Calculated properties

Crystal	Symmetry	System	Functional	Remark	Result
adsorbate-free GaN(10$\bar{1}$0)	-	band of the symmetric N-C stretch of CH3 bonded to N (4 modes per cell) at the reacting site after the step Hf(NMe2)4 → Hf(NMe2)3* + NMe2*, cell area 1.0 nm²	DFT-PBEsol	the product may have lower forms	intensity-weighted band center in the harmonic approximation 929 1/cm
non-crystalline In–Ga–Zn oxide with [In]:[Ga]:[Zn] = 5:1:6	-	O atom (of a hydroxyl; neighbours Zn at 1.98 Å (which has 4 O), Zn at 2.00 Å (4 O), In at 2.20 Å (5 O); H at 1.007 Å; 1.01 Å from the defect) at interstitial H (charge +1; as a hydroxyl; nearest metals Zn at 2.4 Å, Zn at 2.4 Å, In at 2.6 Å, Ga at 2.7 Å and In at 2.9 Å), smeared by 1 eV, energy axis anchored to the peak position measured for ZnO	r2SCAN with half a core hole	such values missed their lab check; a learned potential made the glass	O K-edge onset energy (σ = 0.25 Mb) 533.83 eV; O K-edge XAS centroid (528–548 eV) 540.30 eV; photon energy of the 1st of 2 absorption maxima at the oxygen K edge 538.3 eV; O K-edge photoabsorption peak location (no. 2 of 2) 541.5 eV
baddeleyite-type hafnium oxide	-	Li$_{Hf}$, charge state -1, C1 symmetry	PBEsol at r2SCAN's lattice	-	mean separation of the defect's lithium atom from 2 neighbouring oxygen atoms 1.980 Å; O–O bond length at the defect 1.473 Å
ZrCl$_4$/Al(CH$_3$)$_2$Cl/H$_2$ thermal ALD of ZrAl$_3$ on Al-terminated D0₂₃ ZrAl$_3$(110)	-	doses: 10 Pa for 2 s then 100 Pa for 10 s then 100 Pa for 10 s, with 5 s purges	a mean-field microkinetic model on optB88-vdW//rev-vdW-DF2 (worse than guessing on published processes)	this model missed its lab check; saturation is unsure, as dense layers rebuild the surface; self-limited growth, with solid C favoured; the amount may depend on the film's assumed reach	net number of Al atoms deposited per unit area per cycle at 400 °C 4.0 atoms/nm²; net number of Zr atoms deposited per unit area per cycle at 400 °C 1.3 atoms/nm²
ceria (CeO$_2$)	Fm$\bar{3}$m, no. 225	Rh$_{Ce}$	r2SCAN with HSE06 band edges	less sure for a partly filled d or f shell; r2SCAN misplaces the host's 4f levels; a charge may not be stable; an unsure finite-size correction; the host's gap may be too narrow	ε(7+/6+) − E$_v$ 0.17 eV; E$_c$ − ε(7+/6+) 3.45 eV
α-cristobalite SiO2(101) with 4.9 single silanols per nm²	-	band of the symmetric C-H stretch of CH3 bonded to O (3 modes per cell) at the reacting site before the step O-Hf(OMe)3* + H2S → O-Hf(OMe)2(SH)* + MeOH (earlier: Hf(OMe)4 monomer binds at O-H and loses OMe as MeOH), 1.6 nm² cell	DFT-PBEsol	not checked against measurements	IR intensity per cell from the dynamic dipole normal to the surface 100 km/mol
hydroxyl-covered monoclinic ZrO$_2$($\bar{1}$11) with a bridging OH density of 4.5 × 10¹⁴ cm⁻²	-	surface Zr atom (bonded to 6 O; 1.9 Å below the adsorbate-free surface's top heavy atom) beside reacted Ta(NMe2)5 (turned into C10H31N5Ta (with H from the slab, on O)), θ = 0.75 nm⁻²	PBEsol ΔSCF on r2SCAN+rVV10 geometries	its lab check passed, but had no case like this; its calibration, in a metal, may not carry over; other products may be lower; less sure for a transition metal in a compound	BE(Zr 3d5/2) relative to E$_{vac}$ of the surface prior to adsorption (single-line experimental calibration) 185.79 eV
ScF$_3$(100) surface at its five-coordinated site	-	ligand transfer F* + AlCl(CH3)2 → Cl* + AlF(CH3)2, which hands Cl to a top Sc atom (originally bonded to 5 F; already with 1 Cl in place of as many F), 1.62 nm² surface cell	r2SCAN+rVV10	not checked against measurements; other bonds change too	ΔE from the most strongly bound state found to the isolated products 2.64 eV
added cobalt atom in amorphous SiO$_2$ of normal density made by bond switching	-	in charge state +2, E$_F$ = (E$_{VBM}$ + E$_{CBM}$)/2, averaged over the most favourable site per cell	DFT-r2SCAN	not checked against measurements; the glass is a bond-switching model	solution energy with bulk cobalt as the reference state 3.90 eV; solution energy (atomic Co reference) -0.73 eV
Si(001)/SiO$_2$ interface	-	Si dangling bond (backed by three Si, a centre of the Pb family) near the interface, 0.9 Å into the Si from interface 1, total charge 0, reaction: Si-Cl + H2O → Si-OH + HCl	DFT-r2SCAN	one path at one site in one model; not checked against measurements	ΔE$_{IS}$ relative to a lone neutral passivated DB and H$_2$O gas -0.17 eV; TS energy vs. isolated neutral passivated site + H$_2$O(g) 1.37 eV
amorphous In-Ga-Zn oxide (In:Ga:Zn = 2:1:3)	-	O atom (bonded to 3 In and 1 Zn; 2.26 Å from the defect) at an O vacancy (charge +2; the missing O was bonded to 1 In, 1 Ga and 2 Zn; nearest metals Zn at 2.2 Å, Ga at 2.3 Å, Zn at 2.4 Å, In at 2.6 Å and Zn at 3.4 Å)	LAK on r2SCAN geometries	such values missed their lab check; a learned potential made the glass	nuclear quadrupole coupling constant C_Q of ¹⁷O 2.42 MHz
amorphous form of ZrF$_4$	-	reaction ZrH2* + F* + SiH4(g) → ZrH3* + SiH3F(g) at a top Zr atom (originally bonded to 6 F), 1.39 nm² surface cell	r2SCAN+rVV10	not checked against measurements; one site of one small amorphous model	energy of reaction for ligand uptake 0.81 eV
TiTaN2	I41/amd	Ga migration by the vacancy mechanism, an ordered alloy, on N's site, paired with a vacancy of N	DFT-r2SCAN	-	Q$_{Bader}$(Ga), lowest-energy state -1.12 e; local magnetic moment on Ga in the most stable configuration 0 Bohr magnetons; defect-induced volume change upon relaxation, lowest-energy state 11.2 Å^3; minimum Ga-Ti distance in the ground state 2.31 Å; minimum Ga-Ta distance in the ground state 2.39 Å; minimum Ga-N distance in the ground state 2.94 Å
HZO (HfZrO$_4$)	Pc, no. 7	H$_{i}$–Ta$_{Hf}$ pair, spin magnetic moments of 0 and 1 μB in charge states 0 and -1, respectively, metastable in charge state -1	HISS	-	ΔQ in the one-dimensional configuration coordinate diagram (0/-1) 1.50 amu^½ Å; largest single-atom relaxation between charge states 0 and -1 0.11 Å
vitreous GeSe	-	reaction Ge-Se + CH3OH → Ge-OCH3 + H-Se of one molecule with one Ge-Se bond, single reaction site picked for a low TS: breaking bond 2.36 Å, first shell of attacked Ge 4 Se, first shell of leaving Se 2 Ge, angle at leaving atom 97°	r2SCAN on r2SCAN+rVV10 geometries	not checked against measurements; a learned potential made the glass	relative energy ΔE of the reactant complex (free gas + empty glass = 0) -0.39 eV
decomposition of chemisorbed or physisorbed Hf(NH$_2$)Br$_2$ to surface-bound Hf(NH)Br$_2$ and H on Hf/N-terminated HfN(100)	-	-	harmonic transition-state theory on rev-vdW-DF2	this method missed its lab check on barriers; the barrier may be too low, as DFT didn't follow the whole path	log10 of the forward rate coefficient in s⁻¹ at 200 °C 7.6; log10 of the forward rate coefficient in s⁻¹ at 300 °C 8.5; log10 of the forward rate coefficient in s⁻¹ at 400 °C 9.2; log10(k$_{rev}$/s⁻¹) at 300 °C, per site at unit coverages 3.7